{"formula": "bond scission of adsorbed BN(CH3)2 that gives N(CH3)2* and B* on molybdenum (321)", "xc": "RPBE//rev-vdW-DF2", "activation barrier from the adsorbed reactant [eV]": 1.08}
{"formula": "bond scission of adsorbed CHNH2 that gives CNH2* and H* on ruthenium (10-11)", "xc": "rev-vdW-DF2", "remark": "this method missed its lab check", "activation barrier from the adsorbed reactant [eV]": 0.40}
{"formula": "formation of MoO2Br2* and NH3* from MoO2(NH3)Br2* on the Mo/N-terminated (001) facet of β-phase Mo2N", "xc": "RPBE//rev-vdW-DF2", "activation barrier from the adsorbed reactant [eV]": 0.69}
{"formula": "the reaction CH2CHCCH* → CH2CHCC* + H* on Al-terminated Al3Ta(110)", "xc": "optB88-vdW//rev-vdW-DF2", "remark": "the same calculation in rev-vdW-DF2 missed its lab check", "activation barrier from the adsorbed reactant [eV]": 1.24, "energy of the transition state relative to the gas-phase reactant [eV]": -0.87}
{"formula": "bond scission of adsorbed CH3C(CH)OH that gives CH2C(CH)OH* and H* on rhodium (111)", "xc": "rev-vdW-DF2", "remark": "this method missed its lab check", "activation barrier from the adsorbed reactant [eV]": 0.57}
{"formula": "the reaction Ru(CH3C(O)CC(CH3)O)(acac)(CO)2* → Ru(acac)(CO)2* + CH3C(O)CC(CH3)O* on Al-terminated RuAl(100)", "case": "acac: acetylacetonate", "xc": "rev-vdW-DF2", "remark": "this method missed its lab check; a bond is so stretched that an adsorbate may be little more than its pieces; the barrier may be too low, as DFT didn't follow the whole path", "activation barrier from the adsorbed reactant [eV]": 0.48}
{"formula": "reaction Ir(acac)3* → Ir(CH3C(O)CC(CH3)O)(acac)2* + H* on Ir(111) precovered with 1.2 acac per nm²", "case": "1.61 nm² cell, acac: acetylacetonate", "xc": "optB88-vdW//rev-vdW-DF2", "remark": "the same calculation in rev-vdW-DF2 missed its lab check on clean surfaces' barriers", "activation barrier from the adsorbed reactant [eV]": 0.35, "energy of the transition state less that on the clean surface, both relative to the gas [eV]": 0.18}
{"formula": "acac loss from adsorbed SiH3OC(CH3)(CHC(CH3)(O)), giving acac* + SiH3*, on Co/Si-terminated CoSi2(110)", "case": "acac: acetylacetonate", "xc": "rev-vdW-DF2", "remark": "this method missed its lab check; a lower, chelated state may have been missed; it probably has a faster way to split", "activation barrier from the adsorbed reactant [eV]": 0.91}
{"formula": "reaction chd* → cyclo[CH2CHCHCHCHCH]* + H* on Si-terminated tetragonal MoSi2(112)", "case": "chd: 1,3-cyclohexadiene", "xc": "RPBE//rev-vdW-DF2", "activation barrier from the adsorbed reactant [eV]": 1.35, "energy of the transition state relative to the gas-phase reactant [eV]": 0.49}
{"formula": "SiH3N(CH3)2* → SiH2N(CH3)2* + H* on the Si-terminated NbSi2(10-12) surface", "xc": "RPBE//rev-vdW-DF2", "remark": "it probably has a faster way to split", "activation barrier from the adsorbed reactant [eV]": 0.08, "energy of the transition state relative to the gas-phase reactant [eV]": -0.47}
{"formula": "the reaction SiCl2OCH(CH3)2* → SiClOCH(CH3)2* + Cl* on Si-terminated C54-TiSi2(111)", "xc": "RPBE//rev-vdW-DF2", "activation barrier from the adsorbed reactant [eV]": 0.38}
{"formula": "CH3CH2CH2CH3* → CH3CH2CH2CH2* + H* on the Al-terminated Al3Ti(110) surface", "xc": "rev-vdW-DF2", "remark": "this method missed its lab check", "activation barrier from the adsorbed reactant [eV]": 1.65, "energy of the transition state relative to the gas-phase reactant [eV]": 1.30}